{"compound": "Co₅Si₂B", "space_group": "I4/mcm, No. 140", "method": "r2SCAN meta-GGA", "minimum site-exchange energy of two unlike atoms [eV]": 0.76}
{"compound": "CaMnFeGe₂", "space_group": "I4̄m2, No. 119", "method": "r2SCAN meta-GGA", "maximum local magnetic moment [Bohr magnetons]": 3.49, "μ0M [T]": 0.00, "abs(P(EF)) [%]": 0.00, "magnetic energy difference ΔE = E_other − EFM (lowest-energy other order) [meV per magnetic atom]": -73}
{"compound": "Ba₂Si₃O₈ (dibarium trisilicate)", "space_group": "P2₁, No. 4", "system": "interstitial Li atom (Liᵢ)", "method": "a hydrogen-like model (on r²SCAN's band mass)", "remark": "a hydrogen-like estimate", "donor energy level below the bottom of the conduction band [eV]": 0.09, "ionization energy of the deepest defect level, measured from the nearer band edge [eV]": 0.09}
{"compound": "lautite (CuAsS)", "system": "(1 0 0) face", "method": "BEEF-vdW, on RPBE's structures", "OH adsorption energy (BEEF-vdW) [eV]": 0.90, "OOH adsorption energy (BEEF-vdW) [eV]": 4.01, "BEEF-vdW adsorption energy difference (OH minus OOH) [eV]": -3.11}
{"compound": "SrLa₂Se₄(1 0 0) surface", "space_group": "I4̄2d, No. 122", "method": "r²SCAN+rVV10", "surface energy [J/m^2]": 0.79}
{"compound": "ScSb₇(PO₄)₈", "space_group": "Cm, No. 8", "method": "G0W0 with spin-orbit coupling", "calculated energy gap [eV]": 6.18}
{"compound": "Zr₃NbC₄", "space_group": "R3̄m, No. 166", "system": "dilute Pt impurity", "method": "r2SCAN meta-GGA", "solution energy of Pt [eV]": 2.27, "E_sol(Pt) at the solubility limit [eV]": 3.13, "ΔV per Pt atom [Å3]": 16.5}
{"compound": "Fe₄₈ZnSn₁₅", "space_group": "Fmm2, No. 42", "method": "r2SCAN meta-GGA", "shear modulus μ [GPa]": 52, "Young's modulus [GPa]": 138}